Relaxed structures from a DFT study of O on C's site at the 30° Shockley partial in C (Fd-3m)

They can include metastable forms and reference structures, such as a clean host or a free molecule. Learned potentials proposed many of the starting structures, and made any amorphous part.

The defect in the dipole's cell (C575O), relaxed in r2SCAN:
576
Lattice="13.4648 -12.3769 0.6472 12.7765 12.3769 -0.4994 0 0 10.0687" pbc="T T T"
C 7.856 5.921 -0.175
C 10.81 3.852 -0.056
C 16.61 4.388 -0.077
C 12.253 5.91 -0.053
C 16.603 5.918 -0.086
C 9.327 6.432 -0.109
C 18.047 6.439 -0.13
C 9.341 7.983 -0.091
C 9.401 1.783 -0.023
C 13.773 1.801 0.014
C 10.846 2.31 -0.016
C 15.206 2.323 -0.009
C 15.173 3.863 -0.043
C 12.263 4.368 -0.043
C 13.707 6.423 -0.048
C 13.717 7.962 -0.034
C 10.817 8.487 -0.041
C 15.168 8.473 -0.043
C 10.858 10.029 0.008
C 15.193 10.012 -0.008
C 12.331 10.545 0.033
C 8.116 -0.293 0.134
C 12.399 -0.262 0.088
C 9.508 0.236 0.077
C 13.833 0.257 0.069
C 8.142 -1.855 0.206
C 18.384 -4.355 0.309
C 6.734 -3.943 0.311
C 6.734 -2.456 0.303
C 5.276 -4.425 0.373
C 19.858 -3.825 0.379
C 19.866 -2.25 0.36
C 3.851 -1.858 0.468
C 21.398 -1.781 0.594
C 3.886 -0.28 0.56
C 2.506 0.252 0.623
C 2.63 1.816 0.741
C 25.88 -0.265 0.764
C 21.569 -0.241 0.822
C 24.46 0.262 0.798
C 20.394 1.734 0.755
C 4.13 2.318 0.804
C 21.708 2.347 0.909
C 4.161 3.865 0.864
C 20.277 0.431 1.003
C 21.668 3.879 0.986
C 5.644 4.361 0.978
C 7.12 6.449 1.046
C 8.606 3.844 1.14
C 18.766 4.428 1.104
C 18.771 5.941 1.105
C 6.026 -0.436 1.201
C 7.183 1.745 1.155
C 8.638 2.295 1.188
C 17.364 2.35 1.205
C 12.999 3.855 1.226
C 17.335 3.887 1.17
C 10.068 4.366 1.18
C 14.443 4.373 1.216
C 10.06 5.914 1.169
C 14.433 5.91 1.206
C 11.524 6.425 1.2
C 15.879 6.426 1.186
C 11.537 7.969 1.218
C 15.886 7.957 1.195
C 13 8.48 1.235
C 14.585 -0.255 1.339
C 18.959 -0.188 1.284
C 11.658 0.25 1.335
C 16.021 0.273 1.311
C 11.592 1.794 1.268
C 15.944 1.814 1.252
C 13.034 2.313 1.26
C 13.036 10.023 1.277
C 14.493 10.538 1.279
C 11.751 -10.549 1.378
C 13.208 -10.03 1.385
C 13.238 -8.487 1.427
C 14.702 -7.974 1.445
C 13.235 -3.86 1.441
C 13.202 -2.318 1.409
C 10.288 -1.818 1.418
C 14.648 -1.797 1.402
C 10.227 -0.273 1.361
C 7.347 0.202 1.351
C 10.341 -7.974 1.464
C 10.347 -6.438 1.477
C 14.713 -6.429 1.464
C 11.797 -5.919 1.459
C 16.178 -5.915 1.497
C 11.787 -4.379 1.451
C 16.172 -4.365 1.487
C 8.884 -3.887 1.495
C 17.638 -3.84 1.527
C 8.861 -2.348 1.464
C 17.613 -2.286 1.479
C 6.009 -1.909 1.55
C 19.078 -1.734 1.509
C 19.118 -6.448 1.62
C 7.45 -5.942 1.557
C 7.449 -4.42 1.556
C 20.596 -4.36 1.689
C 4.554 -3.913 1.657
C 4.572 -2.391 1.671
C 22.079 -3.868 1.802
C 4.738 0.214 1.793
C 22.112 -2.323 1.859
C 23.611 -1.821 1.923
C 1.785 -0.271 1.863
C 0.368 0.258 1.898
C 23.725 -0.259 2.045
C 22.32 0.271 2.093
C 4.865 1.767 2.058
C 22.356 1.822 2.175
C 6.385 2.248 2.303
C 6.384 3.825 2.287
C 20.932 4.374 2.285
C 7.855 5.921 2.342
O 19.324 2.56 2.385
C 19.44 3.955 2.358
C 7.857 4.356 2.357
C 16.611 4.388 2.444
C 16.604 5.919 2.433
C 9.326 6.432 2.409
C 18.049 6.439 2.39
C 9.339 7.985 2.428
C 18.215 0.318 2.549
C 9.393 1.781 2.497
C 13.775 1.801 2.531
C 18.068 1.891 2.483
C 10.843 2.307 2.502
C 15.209 2.323 2.51
C 10.809 3.851 2.462
C 15.174 3.863 2.475
C 12.263 4.368 2.474
C 12.253 5.91 2.464
C 13.708 6.424 2.469
C 13.719 7.964 2.482
C 10.815 8.487 2.477
C 15.173 8.476 2.473
C 10.854 10.03 2.527
C 15.205 10.016 2.507
C 13.915 -10.551 2.628
C 12.406 -0.262 2.602
C 16.772 -0.222 2.588
C 9.469 0.238 2.607
C 13.84 0.257 2.583
C 12.326 10.545 2.552
C 11.031 -10.029 2.665
C 15.387 -10.035 2.654
C 11.057 -8.489 2.703
C 15.424 -8.492 2.704
C 12.514 -7.973 2.696
C 12.524 -6.431 2.712
C 9.618 -5.936 2.749
C 13.981 -5.915 2.717
C 9.612 -4.397 2.74
C 13.972 -4.371 2.709
C 11.054 -3.872 2.709
C 15.43 -3.852 2.722
C 11.025 -2.329 2.678
C 15.398 -2.306 2.684
C 8.119 -1.837 2.727
C 12.461 -1.807 2.655
C 16.853 -1.774 2.691
C 8.025 -0.302 2.661
C 16.899 -7.987 2.755
C 8.168 -6.461 2.79
C 16.911 -6.434 2.774
C 18.383 -5.921 2.841
C 18.382 -4.356 2.826
C 6.715 -3.9 2.832
C 6.701 -2.355 2.823
C 5.273 -4.416 2.892
C 19.856 -3.826 2.897
C 19.861 -2.252 2.881
C 3.886 -1.857 2.982
C 21.386 -1.776 3.109
C 3.991 -0.3 3.064
C 2.553 0.247 3.122
C 25.871 -0.264 3.287
C 21.541 -0.231 3.318
C 24.45 0.262 3.323
C 2.642 1.812 3.252
C 4.135 2.311 3.316
C 4.164 3.862 3.377
C 21.656 2.356 3.508
C 21.657 3.881 3.521
C 5.644 4.359 3.493
C 20.261 0.435 3.65
C 18.766 4.429 3.648
C 18.771 5.942 3.635
C 7.12 6.449 3.563
C 7.161 1.738 3.682
C 8.631 2.289 3.707
C 17.355 2.352 3.747
C 8.602 3.841 3.657
C 12.999 3.855 3.743
C 17.333 3.889 3.703
C 10.067 4.364 3.697
C 14.443 4.372 3.734
C 10.06 5.913 3.686
C 14.432 5.91 3.723
C 11.524 6.424 3.717
C 15.878 6.425 3.704
C 11.538 7.968 3.734
C 15.884 7.955 3.714
C 11.662 0.25 3.843
C 16.014 0.271 3.835
C 11.593 1.795 3.783
C 15.938 1.815 3.78
C 13.034 2.313 3.777
C 13.001 8.48 3.751
C 13.038 10.022 3.791
C 14.497 10.538 3.791
C 11.743 -10.548 3.899
C 13.203 -10.029 3.9
C 13.235 -8.487 3.943
C 13.201 -2.319 3.925
C 10.289 -1.818 3.929
C 14.646 -1.798 3.919
C 10.234 -0.272 3.868
C 14.581 -0.255 3.856
C 18.948 -0.208 3.854
C 7.271 0.201 3.936
C 20.352 1.735 3.859
C 10.336 -7.976 3.981
C 14.7 -7.974 3.962
C 10.345 -6.44 3.994
C 14.711 -6.429 3.981
C 11.795 -5.92 3.975
C 16.177 -5.916 4.013
C 11.786 -4.38 3.967
C 16.17 -4.367 4.004
C 8.885 -3.888 4.005
C 13.234 -3.861 3.958
C 17.634 -3.843 4.044
C 8.862 -2.348 3.975
C 17.607 -2.293 3.999
C 19.071 -1.746 4.038
C 19.118 -6.449 4.137
C 7.45 -5.943 4.068
C 7.449 -4.421 4.061
C 20.594 -4.359 4.207
C 4.55 -3.916 4.18
C 4.562 -2.398 4.208
C 5.983 -1.906 4.16
C 22.076 -3.863 4.32
C 22.105 -2.311 4.38
C 23.607 -1.819 4.443
C 1.797 -0.271 4.367
C 4.66 0.22 4.376
C 0.378 0.258 4.403
C 5.971 -0.433 4.524
C 23.713 -0.258 4.574
C 22.296 0.282 4.636
C 4.845 1.776 4.587
C 22.386 1.839 4.723
C 6.378 2.26 4.824
C 6.381 3.829 4.805
C 20.95 4.408 4.807
C 19.512 2.369 4.923
C 19.507 3.902 4.873
C 7.856 4.357 4.875
C 7.856 5.921 4.859
C 9.327 6.432 4.925
C 18.047 6.439 4.909
C 9.341 7.984 4.943
C 9.401 1.783 5.011
C 13.771 1.801 5.049
C 18.101 1.833 4.995
C 10.846 2.31 5.018
C 15.203 2.323 5.03
C 10.81 3.852 4.978
C 15.172 3.863 4.995
C 12.263 4.368 4.991
C 16.609 4.389 4.966
C 12.253 5.909 4.981
C 16.603 5.919 4.952
C 13.707 6.423 4.986
C 13.717 7.962 5
C 10.817 8.486 4.992
C 15.168 8.473 4.991
C 10.859 10.028 5.042
C 15.193 10.011 5.026
C 13.918 -10.551 5.14
C 12.399 -0.263 5.119
C 16.753 -0.243 5.112
C 9.508 0.236 5.111
C 13.832 0.257 5.101
C 18.176 0.289 5.074
C 12.333 10.544 5.066
C 11.048 -10.025 5.189
C 15.39 -10.036 5.167
C 11.062 -8.485 5.221
C 15.425 -8.492 5.219
C 12.516 -7.97 5.212
C 12.525 -6.43 5.229
C 13.981 -5.915 5.234
C 13.97 -4.373 5.226
C 11.054 -3.868 5.226
C 15.425 -3.856 5.24
C 11.023 -2.327 5.194
C 15.391 -2.313 5.201
C 8.142 -1.855 5.239
C 12.459 -1.806 5.172
C 16.839 -1.786 5.21
C 8.117 -0.293 5.167
C 16.9 -7.988 5.27
C 8.176 -6.442 5.309
C 16.911 -6.435 5.29
C 9.622 -5.925 5.266
C 9.613 -4.39 5.257
C 18.38 -4.358 5.344
C 6.734 -3.943 5.345
C 6.735 -2.456 5.336
C 18.382 -5.923 5.358
C 5.276 -4.425 5.409
C 19.855 -3.827 5.417
C 19.853 -2.253 5.402
C 3.852 -1.858 5.501
C 21.378 -1.768 5.64
C 3.887 -0.28 5.593
C 2.507 0.252 5.656
C 25.888 -0.265 5.797
C 24.474 0.263 5.833
C 2.632 1.817 5.774
C 4.131 2.318 5.837
C 21.519 -0.216 5.906
C 4.162 3.865 5.897
C 21.673 2.387 6.029
C 21.681 3.909 6.039
C 5.644 4.36 6.012
C 18.778 4.422 6.148
C 18.776 5.937 6.143
C 7.121 6.447 6.08
C 6.027 -0.436 6.235
C 7.183 1.745 6.189
C 20.222 1.919 6.178
C 8.638 2.295 6.222
C 17.363 2.345 6.249
C 8.606 3.844 6.174
C 17.342 3.883 6.211
C 10.068 4.365 6.214
C 10.061 5.913 6.202
C 14.433 5.91 6.241
C 11.525 6.424 6.234
C 15.879 6.427 6.222
C 15.886 7.958 6.23
C 15.998 0.268 6.35
C 11.591 1.795 6.302
C 15.939 1.813 6.291
C 13.032 2.313 6.295
C 12.998 3.855 6.261
C 14.443 4.373 6.252
C 11.538 7.968 6.251
C 13.001 8.479 6.268
C 13.039 10.022 6.31
C 14.495 10.538 6.312
C 11.762 -10.545 6.415
C 13.214 -10.029 6.417
C 13.2 -2.319 6.443
C 14.641 -1.8 6.436
C 10.227 -0.273 6.395
C 14.572 -0.256 6.373
C 18.888 -0.205 6.363
C 7.347 0.202 6.385
C 11.658 0.251 6.369
C 13.24 -8.485 6.46
C 10.349 -7.962 6.5
C 14.703 -7.974 6.478
C 10.352 -6.43 6.511
C 14.712 -6.43 6.498
C 11.799 -5.915 6.492
C 16.177 -5.917 6.531
C 11.787 -4.377 6.484
C 16.168 -4.369 6.522
C 8.885 -3.884 6.529
C 13.234 -3.86 6.475
C 8.861 -2.347 6.498
C 17.599 -2.299 6.517
C 10.288 -1.817 6.452
C 20.215 0.438 6.502
C 7.452 -5.936 6.593
C 7.449 -4.417 6.589
C 17.631 -3.847 6.563
C 6.009 -1.909 6.584
C 19.057 -1.749 6.552
C 19.118 -6.449 6.655
C 20.596 -4.363 6.723
C 4.554 -3.912 6.692
C 4.572 -2.39 6.706
C 22.08 -3.868 6.834
C 4.739 0.214 6.827
C 22.114 -2.322 6.892
C 1.79 -0.271 6.896
C 0.377 0.258 6.93
C 23.618 -1.822 6.954
C 23.751 -0.258 7.07
C 22.366 0.273 7.133
C 4.866 1.767 7.093
C 22.398 1.854 7.222
C 6.386 2.248 7.338
C 6.385 3.825 7.321
C 20.958 4.426 7.322
C 19.502 2.461 7.397
C 19.498 3.946 7.389
C 7.857 4.356 7.392
C 7.856 5.92 7.376
C 9.327 6.431 7.442
C 18.051 6.438 7.423
C 9.393 1.781 7.532
C 18.092 1.854 7.502
C 10.843 2.308 7.537
C 15.206 2.323 7.544
C 10.809 3.851 7.496
C 15.175 3.863 7.51
C 12.263 4.368 7.509
C 16.615 4.387 7.478
C 12.253 5.91 7.499
C 16.606 5.919 7.467
C 13.708 6.424 7.503
C 9.342 7.983 7.46
C 13.719 7.964 7.517
C 10.818 8.486 7.51
C 15.173 8.476 7.508
C 15.206 10.017 7.542
C 12.403 -0.261 7.637
C 16.726 -0.24 7.63
C 9.469 0.239 7.642
C 13.833 0.257 7.619
C 18.121 0.29 7.576
C 13.773 1.801 7.566
C 10.86 10.028 7.558
C 12.332 10.544 7.584
C 13.924 -10.55 7.66
C 11.059 -10.017 7.698
C 15.392 -10.035 7.686
C 11.073 -8.477 7.737
C 15.426 -8.491 7.738
C 12.523 -7.967 7.729
C 12.528 -6.427 7.746
C 13.971 -4.372 7.744
C 11.056 -3.866 7.743
C 11.026 -2.327 7.712
C 15.389 -2.314 7.72
C 12.46 -1.806 7.69
C 16.835 -1.786 7.728
C 8.025 -0.302 7.696
C 16.9 -7.986 7.789
C 8.182 -6.437 7.826
C 16.912 -6.434 7.809
C 9.627 -5.919 7.784
C 13.983 -5.914 7.751
C 9.617 -4.389 7.775
C 15.425 -3.856 7.757
C 8.119 -1.836 7.762
C 18.383 -5.922 7.876
C 5.274 -4.416 7.926
C 18.382 -4.358 7.861
C 6.715 -3.899 7.867
C 19.859 -3.83 7.93
C 6.702 -2.354 7.858
C 19.863 -2.26 7.912
C 3.886 -1.857 8.016
C 21.403 -1.779 8.142
C 3.992 -0.3 8.099
C 2.554 0.247 8.157
C 20.275 0.437 8.215
C 25.883 -0.265 8.318
C 21.597 -0.224 8.35
C 24.473 0.263 8.35
C 2.643 1.812 8.287
C 4.136 2.311 8.351
C 4.165 3.863 8.412
C 20.256 1.918 8.546
C 21.691 2.395 8.508
C 21.689 3.914 8.546
C 5.645 4.359 8.528
C 7.121 6.448 8.598
C 7.161 1.738 8.716
C 8.63 2.289 8.742
C 8.602 3.841 8.692
C 17.343 3.884 8.729
C 10.067 4.364 8.731
C 18.779 4.424 8.67
C 10.06 5.912 8.72
C 18.776 5.939 8.664
C 15.878 6.425 8.737
C 15.884 7.955 8.748
C 18.965 -0.198 8.801
C 11.593 1.795 8.818
C 15.942 1.814 8.808
C 13.033 2.314 8.811
C 17.367 2.346 8.764
C 12.999 3.855 8.777
C 14.443 4.372 8.767
C 14.433 5.91 8.757
C 11.524 6.424 8.751
C 11.538 7.968 8.769
C 13.001 8.48 8.785
C 13.039 10.022 8.826
C 14.497 10.538 8.826
C 11.77 -10.544 8.925
C 13.218 -10.028 8.932
C 10.234 -0.271 8.903
C 14.573 -0.255 8.895
C 11.661 0.251 8.879
C 15.998 0.268 8.87
C 13.242 -8.484 8.978
C 10.354 -7.958 9.015
C 14.704 -7.972 8.997
C 10.355 -6.428 9.029
C 14.714 -6.428 9.016
C 11.801 -5.913 9.01
C 16.178 -5.915 9.048
C 11.788 -4.376 9.002
C 16.171 -4.366 9.039
C 8.886 -3.884 9.04
C 13.235 -3.859 8.994
C 8.863 -2.347 9.01
C 13.2 -2.318 8.962
C 17.609 -2.289 9.03
C 10.29 -1.817 8.964
C 14.642 -1.799 8.955
C 7.271 0.201 8.97
C 7.453 -5.936 9.102
C 7.449 -4.417 9.096
C 17.637 -3.841 9.079
C 19.081 -1.736 9.055
C 19.119 -6.449 9.171
C 20.597 -4.361 9.24
C 4.55 -3.916 9.213
C 4.562 -2.398 9.242
C 5.983 -1.906 9.195
C 22.08 -3.868 9.352
C 22.117 -2.322 9.409
C 1.797 -0.271 9.404
C 4.66 0.22 9.411
C 0.379 0.257 9.439
C 23.615 -1.822 9.471
C 5.971 -0.433 9.559
C 23.726 -0.259 9.587
C 22.318 0.278 9.633
C 4.844 1.776 9.622
C 22.419 1.84 9.702
C 6.381 3.829 9.839
C 20.956 4.413 9.834
C 6.378 2.26 9.858
C 19.517 2.386 9.879
C 19.511 3.908 9.899
C 7.856 4.357 9.909
C 18.115 1.839 10.013
C 16.765 -0.237 10.13
C 18.199 0.301 10.073
C 13.921 -10.551 10.176
C 11.067 -10.025 10.2
C 15.391 -10.036 10.203
C 12.521 -7.968 10.247
C 11.023 -2.326 10.23
C 15.395 -2.31 10.236
C 12.459 -1.806 10.208
C 16.848 -1.78 10.241
C 11.071 -8.483 10.251
C 15.426 -8.492 10.254
C 16.9 -7.988 10.305
C 8.178 -6.44 10.343
C 12.527 -6.429 10.264
C 16.912 -6.434 10.325
C 9.624 -5.923 10.301
C 13.983 -5.914 10.269
C 9.614 -4.389 10.293
C 13.972 -4.371 10.262
C 11.054 -3.867 10.261
C 15.428 -3.853 10.275
C 18.383 -5.921 10.393
